DFT results

Crystal & Method & Remark & 0 K bond dissociation energy [eV] \\
\hline
dissociation of MoO$_{2}$ClBr into MoO$_{2}$Cl and Br in the gas phase & ωB97M-V//ωB97X-D3(BJ) & not checked against measurements & 3.39 \\